At the GGA-PBEsol level, CaPb₃ intermetallic (Pm3̄m) (remark: doubtful) shows a density of states N(E) averaged over approximately EF ± 0.2 eV of 0.496 states/eV per atom and a mean Fermi velocity ⟨vF⟩ of 4.919 10⁵ m/s. According to revPBE0, Zn3Al2S5Se (R3) (+3% biaxial strain in the (0001) plane) has a strong-absorption onset (α = 10 μm⁻¹) of 4.926 eV, a spectral reflectance at 589 nm of 14.21 %, a refractive index at a wavelength of 589 nm of 2.210, an imaginary part of the refractive index at 589 nm of 0.000, a refractive index at a wavelength of 193 nm of 3.288 and an imaginary part of the refractive index at 193 nm of 0.953.